Q: What does r2SCAN+rVV10 give for W3 supported on Si(100)-2×1 saturated with NH2 and H (one of each per dimer, all NH2 on the same side of the row) (lowest form found, including any reaction with the surface) (remark: this method missed its lab check; an atom lies within the surface; it reacts with the surface, and a lower structure may well be missing)?
A: The per-atom energy with the bulk metal as zero is 2.63 eV and the cohesive energy per atom of the adsorbed cluster, including its bonding to the surface, vs. free atoms (positive = bound) is 5.72 eV.